| formula | case | functional | remark | result |
|---|---|---|---|---|
| bare (110) face of molybdenum | reaction Hf(NMe2)4 → C8H23HfN4* + H* (by C-H scission; Hf(NMe2)4 = tetrakis(dimethylamido)hafnium) at a full inhibitor layer of bis(dimethylamino)dimethylsilane (bound by SiMe2(NMe2)2 → SiC6H17N2* + ½ H2; 2.0 per nm²), lateral cell area: 1.54 nm² | optB88-vdW//r²SCAN+rVV10 | not checked against measurements; an unconfirmed saddle; the inhibitors move aside, over an unknown barrier | transition-state energy (relative to the separated reactants) 0.83 eV; activation barrier (from the adsorbed state) 1.69 eV; shift of the transition-state energy by the inhibitor (inhibited less uninhibited surface, each at its best site) 3.61 eV |
| *CH3CNCH2 → *CH2CNCH2 + *H on theta-CuAl2(001) (Al-terminated) | - | optB88-vdW//rev-vdW-DF2 | the same calculation in rev-vdW-DF2 missed its lab check | activation barrier from the adsorbed reactant 1.09 eV |
| the reaction IrCp(CO)2* → Ir(CO)2* + (Cp)* on Ir(211) | - | RPBE//rev-vdW-DF2 | a pose with a barely broken bond is lower; the barrier may be too low, as DFT didn't follow the whole path; it probably has a faster way to split; an earlier saddle may be higher; the top lies below the separated reactants or products | activation barrier from the adsorbed reactant -0.19 eV |
| InGaZnO4 (amorphous, low density, 4.75 g/cm³) | O atom (bonded to 2 In and 1 Zn; 3.74 Å from the defect) at an O vacancy holding one H (charge -1; as H on metal; the missing O was bonded to 1 Ga and 3 Zn; nearest metals Ga at 1.7 Å, Zn at 1.8 Å, Zn at 2.1 Å, Ga at 3.7 Å and In at 3.7 Å) | LAK on r²SCAN geometries | such values missed their lab check; a learned potential made the glass; it may ionize in a larger cell; metals trap two of the electrons, and in HSE06 such forms are almost never as stable as charge +1 | quadrupole coupling C_Q of ¹⁷O 4.79 MHz |
| Ag/1H-WSe2 free-standing monolayer with two adjacent top-face Se monovacancies (one Ag atom) | activated state for permeation through the membrane | r²SCAN+rVV10 | - | height above the sheet's mid-plane -1.69 Å; Bader charge of Ag 0.06 e; Hirshfeld moment of Ag 0.04 μB; net spin moment 1 μB; shortest Ag-Se distance 2.34 Å; shortest Ag-W distance 2.61 Å |
| pseudomorphic Zn overlayer on Rh(111) | 3 ML | r²SCAN+rVV10 | the slab's magnetism may be an artefact | work function 4.40 eV; shortest distance from the first layer to substrate Rh 2.60 Å; Bader charge per atom of the first layer 0.18 e; magnitude of the top layer's Hirshfeld spin moment per atom 0.00 μB |
| three-coordinated Si defect (2 × Si, 1 × O neighbors) near the interface of Si(001) with HfO2 | 0.6 Å into the Si from interface 2, the lower (001) face of Si against HfO2, total charge +1, reaction: Si-H + H on an anion → bare Si + H2 | r2SCAN | one path at one site in one model; the reactants have a lower arrangement; only H's modes are counted, with one too many at the saddle; the same calculation in HSE06 missed its lab check | zero-point correction to the forward barrier (with hydrogen) -0.135 eV; zero-point correction to the forward barrier (with deuterium) -0.096 eV; zero-point correction to the reverse barrier (with hydrogen) 0.014 eV; zero-point correction to the reverse barrier (with deuterium) 0.010 eV; zero-point correction to the reaction energy (with hydrogen) -0.149 eV; zero-point correction to the reaction energy (with deuterium) -0.105 eV |
| gaseous WCp | name: (cyclopentadienyl)tungsten | CCSD(T)//ωB97X-D3(BJ) | not checked against measurements; a ground state's spin is unsure; a structure keeps a stray imaginary mode; the ion may have a lower form | adiabatic ionization energy 6.32 eV |
| polar orthorhombic (Pca21) HfO2 with Ti on 6.25% of the cation sites | (001) film at -1% biaxial strain, one quasi-random Hf30Ti2O64 cell | r²SCAN+rVV10 | not checked against measurements | mean static permittivity (at fixed strain) 21.9; static permittivity normal to the film (at fixed strain) 22.5; mean optical permittivity 4.88; static permittivity along the long axis a (at fixed strain) 19.5; static permittivity along b (at fixed strain) 23.6; static permittivity along the polar axis c (at fixed strain) 22.5 |
| the reaction Ti(CH3CH(CH3)O)2* + H* → Ti(CH3CH(CH3)O)* + CH3CH(CH3)OH* on Si-terminated C49-TiSi2(021) (axes a < c < b) | - | harmonic transition-state theory on rev-vdW-DF2 | this method missed its lab check on barriers; only an estimate, as no saddle converged | log10 of the backward rate constant in s⁻¹ (300 °C, per site at unit coverages) 9.6 |
| low quartz (silica) | C-Li pair (C_Si–Li_i), charge -1, atom: O with 1 C at 1.36 Å and 1 Si at 1.64 Å, 1.4 Å from the defect | r²SCAN ΔSCF | such values missed their lab check | core-level O 1s binding-energy shift (relative to the perfect crystal) -0.72 eV; initial-state part of the O 1s shift (relative to the perfect crystal) -0.28 eV; final-state (screening) part of the O 1s shift (relative to the perfect crystal) -0.44 eV |
| H-covered Si(001)-2×1, strained by −3.0% in its plane | reaction C (second layer) + Si (top layer) → C (top layer) + Si (second layer) (direct exchange between the top two layers; the two bonded atoms swap places directly, with no adatom or vacancy to help), 2.22 nm² cell | RPBE//r²SCAN+rVV10 | not checked against measurements | activation barrier 3.03 eV; reverse barrier 3.26 eV |